crystal; space group; case; functional; remark; result
ZnInGaO₄; R3m, rhombohedral; W_Zn, ordered structure, +4 charge state, defect concentration 1×10²⁰ cm⁻³, electron-phonon scattering neglected; PBEsol (partly with r²SCAN force constants) + T-matrix and Boltzmann transport; "the same calculation in r2SCAN missed its lab check on dopants that give free carriers; the defect's scattering is probably a little low; the real, disordered material conducts heat much less well"; "average defect scattering rate of 0.5 THz phonons from the force-constant difference alone 0.12 ns⁻¹; average defect scattering rate of 1 THz phonons from the force-constant difference alone 1.9 ns⁻¹; average defect scattering rate of 1.5 THz phonons from the force-constant difference alone 12 ns⁻¹; average defect scattering rate of 2 THz phonons from the force-constant difference alone 110 ns⁻¹; average defect scattering rate of 3 THz phonons from the force-constant difference alone 130 ns⁻¹; average defect scattering rate of 4 THz phonons from the force-constant difference alone 130 ns⁻¹"
amorphous indium gallium zinc oxide with an atomic ratio of In:Ga:Zn = 4:2:3; -; O atom (bonded to 2 In and 1 Zn at 1.90 to 2.17 Å), non-defective cell, melt-quench realization 4; HSE06 on r²SCAN geometries; "such values missed their lab check; a learned potential made the glass"; C_Q(¹⁷O) 6.51 MHz
Mo2CoB2; Immm; r2SCAN structure, axes a < b < c; PBEsol + Boltzmann transport with a constant mean free path; not checked against measurements; "transverse orbital magnetoresistance Δρ/ρ at Bλ = 100 T nm (averaged over three axes) 1.5 %; transverse orbital magnetoresistance Δρ/ρ at Bλ = 1000 T nm (averaged over three axes) 36 %; three-axis-averaged longitudinal orbital magnetoresistance at Bλ = 100 T·nm 0.64 %; three-axis-averaged longitudinal orbital magnetoresistance at Bλ = 1000 T·nm 17 %"
the reaction BH2N(C(CH3)(NCH3))(CH3)* → Me-amd* + BH2* on Ni(111); -; Me-amd: N,N'-dimethylacetamidinate; harmonic transition-state theory on optB88-vdW//rev-vdW-DF2; the same calculation in rev-vdW-DF2 missed its lab check on barriers; "200 °C forward rate constant, log10(k/s⁻¹) 5.0; 300 °C forward rate constant, log10(k/s⁻¹) 6.5; 400 °C forward rate constant, log10(k/s⁻¹) 7.5; log10 of the backward rate constant in site⁻¹ s⁻¹ at 300 °C and unit coverages 10.0; log10 of the reactive uptake coefficient per gas-surface collision at T = 300 °C 0.0"